dimolybdenum carbide (#60), sodium impurity atoms dissolved, chemical-potential range limited by precipitation of the pure elements or by vacancies forming spontaneously, without other compounds as competing phases
functional: RPBE on r2SCAN geometries
remark: not checked against measurements
equilibrium activation energy of diffusion as an interstitial, from its most stable site (Mo-rich): 4.79 eV
equilibrium activation energy of diffusion as an interstitial, from its most stable site (C-rich): 5.06 eV

Ni2Si (Pnma), dissolved Na, rich limits set by the pure elements or spontaneous vacancies, ignoring other compounds
functional: r2SCAN meta-GGA
remark: not checked against measurements; the whole cell distorts, so it may depend on the cell's size; this route is in doubt
equilibrium activation energy of diffusion as an interstitial, from its most stable site (Ni-rich): 5.24 eV
equilibrium activation energy of diffusion as an interstitial, from its most stable site (Si-rich): 4.86 eV

Ta (P42/mnm), dissolved Ag
functional: r2SCAN meta-GGA
remark: this method missed its lab check; this route is in doubt
equilibrium activation energy of diffusion as an interstitial, from its most stable site: 4.74 eV

TaN (P-62m), dissolved Mo, rich limits set by the pure elements or spontaneous vacancies, ignoring other compounds
functional: PBEsol on r2SCAN geometries
remark: not checked against measurements; may not be converged with the cell's size; this route is in doubt
equilibrium activation energy of diffusion as an interstitial, from its most stable site (Ta-rich): 9.69 eV
equilibrium activation energy of diffusion as an interstitial, from its most stable site (N-rich): 12.37 eV

Ti2N (P42/mnm), dissolved Pd, rich limits set by the pure elements or spontaneous vacancies, ignoring other compounds
functional: PBEsol on r2SCAN geometries
remark: not checked against measurements
equilibrium activation energy of diffusion as an interstitial, from its most stable site (Ti-rich): 1.51 eV
equilibrium activation energy of diffusion as an interstitial, from its most stable site (N-rich): 3.72 eV

titanium monosilicide (#62), manganese impurity atoms dissolved, chemical-potential range limited by precipitation of the pure elements or by vacancies forming spontaneously, without other compounds as competing phases
functional: RPBE on r2SCAN geometries
remark: not checked against measurements
equilibrium activation energy of diffusion as an interstitial, from its most stable site (Ti-rich): 3.67 eV
equilibrium activation energy of diffusion as an interstitial, from its most stable site (Si-rich): 3.85 eV

divanadium nitride (#162), cadmium impurity atoms dissolved, chemical-potential range limited by precipitation of the pure elements or by vacancies forming spontaneously, without other compounds as competing phases
functional: r2SCAN meta-GGA
remark: not checked against measurements
equilibrium activation energy of diffusion as an interstitial, from its most stable site (V-rich): 5.10 eV
equilibrium activation energy of diffusion as an interstitial, from its most stable site (N-rich): 6.74 eV

RuSi (Pm-3m), dissolved Fe, rich limits set by the pure elements or spontaneous vacancies, ignoring other compounds
functional: r2SCAN meta-GGA
remark: not checked against measurements
equilibrium activation energy of diffusion as an interstitial, from its most stable site (Ru-rich): 6.47 eV
equilibrium activation energy of diffusion as an interstitial, from its most stable site (Si-rich): 6.74 eV